Simulation summary

The (010) surface of Al5As3Sb2 (Cm) (8.3 Å film) was studied in HSEsol, where its VBM depth below vacuum equals 5.60 eV.
Experimentally, bulk Ga0.5In0.5P (alloy, F-43m) has a band gap of 1.92 eV (298 K, totally disordered alloy, near 1:1 Ga:In). Within HISS+SOC, the (11-20) InGaP2 surface (R-3m, No. 166) (4.0 Å thick film) is found to have a calculated min. direct gap of 1.554 eV.
Within PBEsol, a neutral Pd-on-Au antisite (next to 4 Al, 8 Au and 1 Pd) in PdAu3Al (C2/m) (30-atom cell, from the pure elements) is found to have a defect formation enthalpy ΔHf of -0.68 eV.
Ga incorporated on the In sublattice (site 2 of 2) in Ni15In4Sn (P4/mmm, No. 123) (x_Ga = 25%) was studied in HSE06, where its density of electronic states g(E) within roughly 0.4 eV on either side of the Fermi level equals 0.280 states/eV per atom, its spin polarization ratio near the Fermi energy equals -2.37 %, its total magnetic moment per cell equals 7.222 μ_B and its largest single-site spin moment (m_max) equals 0.659 μ_B.
the (100) RhNi surface (I4_1/amd, No. 141) (5.4 Å thick film) was studied in HSEsol (remark: doubtful), where its net spin moment equals 1.13 μB per atom.
Within HSE06, Sr3In3Sn2GeH3 (R3, No. 146) (remark: doubtful: it includes the strain energy of another functional's geometry) is found to have a ΔE_mix vs. P3m1 SrInGeH and P3m1 SrInSnH of 1.448 meV atom⁻¹.
Within r2SCAN, a neutral Al vacancy in Ag7Al (Fm-3m) (32-atom cell) is found to have a density of electronic states g(E) within roughly 0.4 eV on either side of the Fermi level of 0.259 states/eV per atom.
Within r2SCAN, the neutral Ag vacancy (site 1 of 5) in Ag12GaSn3 (P4/mmm, No. 123) (32-atom supercell) is found to have an average outward relaxation of the first-neighbor shell around the defect of -0.064 Å and a maximum host-atom displacement Δr_max of 0.103 Å.
Within r2SCAN, O incorporated on the F sublattice (6-fold site) in Cs2RbTiF6 (I4/m, No. 87) (on 1 of 18 sublattice sites) is found to have an a-axis length of 6.533 Å, a c-axis lattice parameter of 9.321 Å, an avg. dopant–NN distance of 1.707 Å and a volume change per atom of -0.563 %.
K2MnF5 (P4/mmm, No. 123) was studied in HSE06 (remark: not the ground state), where its isotropic shear modulus μ (Hill approximation) equals 8.66 GPa, its Young's modulus (Voigt–Reuss–Hill average) equals 23.13 GPa, its elastic modulus C11 equals 40.57 GPa, its elastic modulus C12 equals 4.96 GPa, its elastic modulus C13 equals 10.85 GPa and its elastic modulus C44 equals 3.04 GPa.
Within MS-PBEl, the (10-10) Mg3Y3PtPd2 surface (P-62m, No. 189) (6.3 Å thick film) is found to have a density of electronic states g(E) within roughly 0.2 eV on either side of the Fermi level of 0.782 states/eV per atom.
Within PET-OMat-S (machine-learned potential), CuHgInTe3 (Cm, No. 8) (remark: without LO-TO splitting) is found to have a maximum zone-center phonon frequency (no LO-TO splitting) of 164 cm^-1.
Within rev-vdW-DF2, the (001) B19 VPt surface (14.2 Å thick film) (remark: doubtful: it includes the strain energy of another functional's geometry) is found to have a surface energy γ of 2.43 J/m^2.
Nb3Mo2Co (P4/mmm, No. 123) was studied in SevenNet-0 (machine-learned potential), where its volume per atom equals 16.2 Å³/atom.
The (10-10) surface of PdAu3Cu2In3 (P-62m) (19.8 Å film) was studied in HSE06 (remark: doubtful), where its density of electronic states g(E) within roughly 0.2 eV on either side of the Fermi level equals 0.289 states/eV per atom.
The (010) surface of IrPdSi2 (P21/m) (3.5 Å film) was studied in PBEsol, where its vacuum work function equals 4.71 eV.